HSEsol gives a neutral niobium-site vacancy (V(Nb)) (site 1 of 2) in columbium carbide in #194 (48-atom simulation cell) a density of electronic states g(E) within roughly 0.4 eV on either side of the Fermi level of 0.276 states/eV per atom.
MS-PBEl gives ditantalum silicide in #140 a density of electronic states g(E) within roughly 0.4 eV on either side of the Fermi level of 0.578 states/eV per atom.
rev-vdW-DF2 predicts that cadmium on the lithium site (Cd(Li)) (14-fold site) in Al4MgLi3 in #115 (site fraction 1/12) has a density of electronic states g(E) within roughly 0.4 eV on either side of the Fermi level of 0.314 states/eV per atom.
r²SCAN+SOC gives a neutral titanium-site vacancy (V(Ti)) in ordered Hf0.5Ti1.5C in #164 (36-atom simulation cell) a density of electronic states g(E) within roughly 0.4 eV on either side of the Fermi level of 0.723 states/eV per atom.
r2SCAN predicts that neutral palladium on the selenium site (Pd(Se)) in Zn2Pd8Se in #123 (44-atom simulation cell) has a density of electronic states g(E) within roughly 0.4 eV on either side of the Fermi level of 0.740 states/eV per atom.
LDA predicts that Pd substituting for Pt (next to 6 Mg and 3 Sc) in MgScPt in P31m (1 in 18) has a density of electronic states g(E) within roughly 0.4 eV on either side of the Fermi level of 0.791 states/eV per atom.
HSE06 gives a neutral Ti vacancy (site 3 of 4) in ZrTi4VN6 in P1 (36-atom cell) a density of electronic states g(E) within roughly 0.4 eV on either side of the Fermi level of 0.283 states/eV per atom.
HSE06 gives lead on the antimony site (Pb(Sb)) in VZr6Sb2 in #157 (site fraction 1/6) a density of electronic states g(E) within roughly 0.4 eV on either side of the Fermi level of 0.625 states/eV per atom.
TM gives Sr4PdZn3 in Pmm2 a density of electronic states g(E) within roughly 0.4 eV on either side of the Fermi level of 0.715 states/eV per atom.
mBEEF predicts that a neutral rhodium-site vacancy (V(Rh)) in RhFe4Cr in #216 (24-atom simulation cell) has a density of electronic states g(E) within roughly 0.4 eV on either side of the Fermi level of 1.001 states/eV per atom, a spin polarization near EF of -4.53 %, a net spin magnetic moment per cell of 59.63 μ_B and a maximum site-projected spin moment of 3.273 μ_B.
OFR2 gives Zr substituting for Nb (next to 12 Cr, 3 Nb and 1 W) in Nb3WCr8 in P3m1 (1 in 9) a density of electronic states g(E) within roughly 0.4 eV on either side of the Fermi level of 1.141 states/eV per atom.
r²SCAN+SOC predicts that Pb2AuCa in #129 has a density of electronic states g(E) within roughly 0.4 eV on either side of the Fermi level of 0.448 states/eV per atom.
N12 predicts that Hf2Ni2BiSb in C2/m (remark: doubtful: the average over energy may be far from the value at the Fermi level itself, and can even change the other way) has a density of electronic states g(E) within roughly 0.4 eV on either side of the Fermi level of 0.611 states/eV per atom.
r²SCAN+SOC predicts that Sc6YLa in #187 has a density of electronic states g(E) within roughly 0.4 eV on either side of the Fermi level of 1.605 states/eV per atom.
HSE06 gives hafnium on the tungsten site (Hf(W)) in MoWTaP3 in #146 (site fraction 1/4) a density of electronic states g(E) within roughly 0.4 eV on either side of the Fermi level of 0.343 states/eV per atom.
HISS gives lead on the aluminum site (Pb(Al)) in AlCuNiZr in #216 (site fraction 1/8) a density of electronic states g(E) within roughly 0.4 eV on either side of the Fermi level of 0.254 states/eV per atom.
rev-vdW-DF2 predicts that molybdenum on the vanadium site (Mo(V)) in RhV3Nb2 in #194 (dopant: Mo, 16.7%) has a density of electronic states g(E) within roughly 0.4 eV on either side of the Fermi level of 1.108 states/eV per atom.
r²SCAN+SOC predicts that Ti4SnN2O in P-6m2 has a density of electronic states g(E) within roughly 0.4 eV on either side of the Fermi level of 0.514 states/eV per atom.
r2SCAN predicts that Co2RhIrZr4 in #38 has a density of electronic states g(E) within roughly 0.4 eV on either side of the Fermi level of 0.553 states/eV per atom, a Hill shear modulus of 56.49 GPa, an isotropic Young's modulus in the Voigt–Reuss–Hill (VRH) scheme of 152.4 GPa, a ΔE_mix vs. Cmcm Zr2IrCo and Cmcm Zr2RhCo of -0.277 meV per atom, a VRH Poisson's ratio of 0.349 and a longitudinal sound velocity vl (polycrystalline) of 5.112 km s⁻¹.
HSE06 gives a neutral Ag vacancy in Sr4Ag in Pm-3m (35-atom cell) a density of electronic states g(E) within roughly 0.4 eV on either side of the Fermi level of 0.894 states/eV per atom.
PBEsol predicts that a neutral palladium-site vacancy (V(Pd)) (site 3 of 3) in Pd4Sr2GeAs3 in #115 (30-atom simulation cell) has a density of electronic states g(E) within roughly 0.4 eV on either side of the Fermi level of 0.513 states/eV per atom.
PBEsol gives iridium on the platinum site (Ir(Pt)) in AgPtF4 in #69 (site fraction 1/4) (remark: doubtful) a density of electronic states g(E) within roughly 0.4 eV on either side of the Fermi level of 0.827 states/eV per atom, a spin polarization near EF of -37.78 %, a net spin magnetic moment per cell of 4.907 μ_B and a maximum site-projected spin moment of 1.259 μ_B.
LDA predicts that molybdenum on the aluminum site (Mo(Al)) in L12 titanium trialuminide in #221 (site fraction 1/24) has a density of electronic states g(E) within roughly 0.4 eV on either side of the Fermi level of 0.515 states/eV per atom.
LDA predicts that a neutral selenium-site vacancy (V(Se)) in Ag5Se in #189 (36-atom simulation cell) has a density of electronic states g(E) within roughly 0.4 eV on either side of the Fermi level of 0.218 states/eV per atom.